Calculated properties

an extra Fe atom in hydrogenated amorphous silicon nitride (SiN:H) with 20% H, charge 0, mean over cells' lowest sites; r2SCAN meta-GGA (remark: this method missed its lab check; the glass is a bond-switching model; the guest binds to a flaw of the glass in some cells); distance from Fe to its nearest atom 1.77 Å